{"compound": "B-substituted GaSb (F-43m, 3.12% B occupancy on the Ga site, 5.5×10²⁰ cm⁻³)", "system": "non-SOC calculation, ordered array of charge-neutral dopants, undoped r2SCAN+rVV10 cell parameters", "method": "r2SCAN", "remark": "not checked against measurements", "ΔEC on doping, lowest sublevel of the split edge [eV]": -0.147, "spectral weight of the lowest CBM-derived level [%]": 75, "dopant-induced shift of the second-lowest CBM sublevel [eV]": 0.151, "spectral weight (split conduction band edge, 2nd-lowest level) [%]": 22}
{"compound": "wurtzite CdS (P6₃mc) in which In replaces 6.25% of the Cd atoms, a dopant density of 1.2×10²¹ cm⁻³", "system": "non-SOC calculation, ordered array of charge-neutral dopants, undoped r2SCAN+rVV10 cell parameters", "method": "HSE06 on r2SCAN geometries", "remark": "not checked against measurements", "shift of the lowest majority-spin component of the split CBM relative to the undoped CBM [eV]": -0.451, "spectral weight (lowest level of the split CB edge, majority spin) [%]": 84, "2nd-lowest majority-spin CBM sublevel shift (doped minus undoped) [eV]": 0.812, "spectral weight of level 2 (second-lowest in energy) of the split conduction band edge, majority spin [%]": 15}
{"compound": "Se-doped SnO2 (P42/mnm, 4.17% of Sn sites substituted, 1.1×10²¹ cm⁻³)", "system": "neutral dopants in a periodic supercell, undoped r2SCAN lattice parameters, without SOC", "method": "r2SCAN", "remark": "not checked against measurements; the conduction band edge is ill-defined", "ΔEC on doping, lowest sublevel of the split edge [eV]": -1.539, "spectral weight of the lowest CBM-derived level [%]": 29, "dopant-induced shift of the second-lowest CBM sublevel [eV]": 0.493, "spectral weight (split conduction band edge, 2nd-lowest level) [%]": 69}